Calculated properties

zinc-blende GeSi, O-for-Ge substitution (O$_{\mathrm{Ge}}$), ordered model, charge state 0, off-center O after relaxation, akin to a vacancy–interstitial complex, defect density 1e20 cm^-3, relaxation time approximation at 300 K by HSE06 (partly with r2SCAN force constants) + T-matrix and Boltzmann transport (remark: the same calculation in r2SCAN missed its lab check; from a small supercell, whose images affect the defect strongly; the real, disordered material conducts heat much less well) => phonon frequency (below which 50% of the heat is carried) 1.2 THz, phonon mean free path (below which 50% of the heat is carried) 920 nm
interstitial H at the coincidence interface of C54 TiSi2(001) with bcc Ta(110), one solute atom per 1.18 nm², matched at 6:15 surface cells, rotated by 10.7°, Ta strained by 1.6% and 0.2%, with a the shortest axis and c the longest by DFT-r2SCAN (remark: this method missed its lab check; an idealized interface, with no sites tried inside the Ta; the conductor would break within itself first) => Rice-Wang change in the work of separation per solute atom (negative if embrittling) (solute on the TiSi2 fracture surface) 0.19 eV, change in the work of separation per area (solute on the TiSi2 fracture surface) 0.03 J/m²
rutile germanium(IV) oxide (P4$_{2}$/mnm, no. 136), S-for-O substitution (S$_{\mathrm{O}}$), N$_{defect}$ = 1E+20 cm-3, zero defect charge by HSE06 (partly with r2SCAN force constants) + T-matrix and Boltzmann transport (remark: the same calculation in r2SCAN missed its lab check) => mean phonon-defect scattering rate from the mass change alone (1.5 THz) 0.0075 ns⁻¹, mean phonon-defect scattering rate from the mass change alone (2 THz) 0.024 ns⁻¹, mean phonon-defect scattering rate from the mass change alone (3 THz) 0.12 ns⁻¹, mean phonon-defect scattering rate from the mass change alone (4 THz) 0.38 ns⁻¹, mean phonon-defect scattering rate from the mass change alone (6 THz) 6.7 ns⁻¹, mean phonon-defect scattering rate from the mass change alone (8 THz) 25 ns⁻¹
a-GaZnO (Ga:Zn = 1:1), Zn atom (bonded to 4 O; 2.80 Å from the defect) at interstitial H (charge -1; as a hydroxyl; nearest metals Ga at 2.3 Å, Zn at 2.5 Å, Zn at 2.8 Å, Zn at 2.9 Å and Zn at 3.0 Å) by LAK on r2SCAN geometries (remark: such values missed their lab check; a learned potential made the glass; metals trap two of the electrons, and in HSE06 such forms are almost never as stable as charge +1; includes a lasting rearrangement of the glass) => quadrupole coupling C_Q of ⁶⁷Zn 22.5 MHz
gas-phase reaction Al(CH3O)(CH3)2 → Al(CH3O)(CH3) + CH3 by rev-vdW-DF2//PBE0-D3(BJ) (remark: not checked against measurements) => reaction enthalpy at 298 K 326.5 kJ/mol
gaseous WF5(SH), name: pentafluoro(sulfanyl)tungsten by ωB97M-V//ωB97X-D3(BJ) => change in the cation's energy on relaxing from the neutral's geometry -0.98 eV, change in the anion's energy on relaxing from the neutral's geometry -0.47 eV
amorphous In-Ga oxide (In:Ga = 3:1), O atom (bonded to 3 In at 2.06 to 2.10 Å), defect-free, quenched sample 4 by LAK on r2SCAN geometries (remark: such values missed their lab check; a learned potential made the glass) => quadrupole coupling C_Q of ¹⁷O 4.04 MHz
second TS in the aqueous Si-O bond-breaking reaction between HCl and the SiF$_{3}$-OSi(OH)$_{3}$ cluster model of SiO$_{2}$, 3 further explicit waters, etchant at 1 mol/L, its parts already together, associative path; at this point: H transfer by ωB97M-V/SMD//B3LYP-D4 => Si-O Wiberg bond order (bond to the leaving group) 0.45, intrinsic atomic orbital charge on the central Si 1.83 e, intrinsic atomic orbital charge on the leaving O -0.91 e